Compound  Theory  Remark  εs
melt-quenched amorphous Y0.53Al0.35Zr0.12Ox  r²SCAN  a learned potential made the glass  15.4
amorphous Ta54Ge46 oxide  r²SCAN  a learned potential made the glass  11.7
amorphous Sn59Zn25In9Ga7 oxide  r²SCAN  a learned potential made the glass  15.2
melt-quenched amorphous Si-Al-O-N (cation ratio Si:Al = 93:7, N/(N+O) = 0.91)  r²SCAN  a learned potential made the glass  8.29
melt-quenched amorphous Ti0.5La0.26Si0.24Ox  r²SCAN  a learned potential made the glass  19.2
melt-quenched amorphous silicon zirconium oxide (Zr/(Si+Zr) = 0.06)  r²SCAN  a learned potential made the glass  4.10
melt-quenched amorphous Hf-Zr-O-N (cation ratio Hf:Zr = 54:46, N/(N+O) = 0.33)  r²SCAN  a learned potential made the glass  25.1
amorphous Hf51Ta36Al13 oxide  r²SCAN  a learned potential made the glass  18.7